Q: What does r²SCAN give for the neutral gallium self-interstitial in LaPd2Ga3 in P6/mmm, no. 191 (vs. pure elements, 36 atoms/cell) (remark: doubtful: it includes the strain energy of another functional's geometry)?
A: The energy of formation is 1.78 eV.

Task: estimate the LDA result for a neutral H interstitial in wurtzite AlAs in P63mc (36-atom cell, As-rich) (remark: doubtful: it includes the strain energy of another functional's geometry).
Answer: energy of formation 1.52 eV

Task: estimate the revPBE+D3(BJ) result for a neutral N-on-Si antisite in Ge3Si3N8 in P-6 (28-atom cell, from the pure elements) (remark: doubtful: it includes the strain energy of another functional's geometry).
Answer: energy of formation 10.16 eV

Task: estimate the LDA result for a neutral titanium monovacancy (site 3 of 3) in Ti3IrSi4 in Pmc21, no. 26 (vs. pure elements, 32 atoms/cell) (remark: doubtful: it includes the strain energy of another functional's geometry).
Answer: energy of formation 2.56 eV

Q: What does PW91 give for a neutral indium monovacancy in WZ InAs (in-plane strain: -3% biaxial, plane: (0001), cell size: 36 atoms, μ_In at the In-rich limit) (remark: doubtful: it includes the strain energy of another functional's geometry)?
A: The energy of formation is 2.39 eV.

Task: estimate the MACE-MPA-0 (machine-learned potential) result for a neutral oxygen monovacancy (next to 1 Mg and 2 Si) in MgSiO3 in C2/m, no. 12 (vs. pure elements, 30 atoms/cell).
Answer: energy of formation 7.50 eV

Q: What does GGA-PBEsol give for a neutral oxygen interstitial in tau-Zr2Co21B6 (vs. pure elements, 29 atoms/cell) (remark: doubtful: it includes the strain energy of another functional's geometry)?
A: The energy of formation is 1.31 eV.

Task: estimate the PET-OMat-S (machine-learned potential) result for a neutral Al vacancy in GaAlP2 in Pmn21 (32-atom cell, from the pure elements).
Answer: energy of formation 5.00 eV

Task: estimate the GGA-PBE result for a neutral O interstitial in TiVO4 in Pc (36-atom cell, from the pure elements).
Answer: energy of formation 2.13 eV

Task: estimate the SevenNet-l3i5 (machine-learned potential) result for a neutral fluorine interstitial in ordered Sn0.25Si0.25Ge0.5 in R3m, no. 160 (vs. pure elements, 32 atoms/cell).
Answer: energy of formation -2.08 eV

Q: What does GGA-PBE give for a neutral indium monovacancy (next to 5 Au and 8 In) in AuIn2 in P4/nmm, no. 129 (in the indium-rich limit, using a cell of 24 atoms)?
A: The energy of formation is 0.56 eV.

Task: estimate the PET-OMat-S+D3(BJ) (machine-learned potential) result for a neutral Cd vacancy (site 5 of 6) in Cd6SSe5 in P3m1 (36-atom cell, from the pure elements).
Answer: energy of formation 3.13 eV